| Crystal | Space group | System | Method | Remark | Result |
|---|---|---|---|---|---|
| InHfF<sub>5</sub> | Imm2 | - | r2SCAN | - | formation energy from the elements -3.35 eV atom⁻¹ |
| CaRhO6I | P312 | - | PBEsol | - | low-frequency dielectric constant 11.0 |
| AuZn<sub>2</sub>Ge | P6<sub>3</sub>/mmc | - | OFR2 | - | theoretical band gap 0.00 eV |
| MgCoO2 | P4/mmm | - | SOGGA | not the ground state | density of states N(E) averaged over approximately E<sub>F</sub> ± 0.2 eV 0.994 states/eV per atom; Fermi-surface average of v<sub>F</sub> 1.673 10⁵ m/s; spin polarization ratio near the Fermi energy -68.52 %; maximum atom-resolved spin moment 2.044 Bohr magnetons |
| GaAl<sub>4</sub>PN<sub>4</sub> | P1 | - | PBEsol | - | formation energy from the elements -1.00 eV atom⁻¹ |
| ScInGaAl | Pmmm | - | r2SCAN | without LO-TO splitting | highest optical phonon frequency at Γ 286 cm-1 |
| Br<sub>2</sub>ICl | C2/m | - | rVV10 | - | hole eff. mass (directional harmonic avg.) 1.388 m_0; Hill-averaged shear modulus G<sub>H</sub> 6.17 GPa; E<sub>Hill</sub> 16.27 GPa; maximum zone-centre vibrational frequency of the computational cell 238.5 cm-1; excess enthalpy over a mechanical mixture of Cmcm BrCl and Cmcm BrI -18.80 meV per atom; isotropic Poisson ratio (VRH) 0.318 |
| Zr2N | P-31m | - | r2SCAN | - | mass per unit volume 6.793 g/cc; average distance from each atom to its closest neighbor 2.280 Å; lattice constant a 5.654 Å; c 5.204 Å; average nearest-neighbor distance at the 6-coordinate N site 2.285 Å |
| Cs<sub>3</sub>RbCa<sub>4</sub>As<sub>2</sub>Sb<sub>2</sub> | I4mm | - | r2SCAN+SOC | - | excess enthalpy over a mechanical mixture of P4mm Cs<sub>2</sub>Ca<sub>2</sub>AsSb and P4mm Rb<sub>2</sub>Ca<sub>2</sub>AsSb 2.105 meV per atom |
| Ag2HgSiS2Se2 | Fmm2 | - | mTASK | - | hole eff. mass (directional harmonic avg.) 0.726 m_0 |
| PtIn2 | Fm-3m | +3% shear strain between [110] and [001] | SevenNet-l3i5 (machine-learned potential) | without LO-TO splitting | highest optical phonon frequency at Γ 120 cm-1 |
| Sr<sub>3</sub>PBr<sub>3</sub> | Pm-3m | - | PET-MAD-S 1.6 (machine-learned potential) | - | cell volume per atom 34.0 Å3/atom |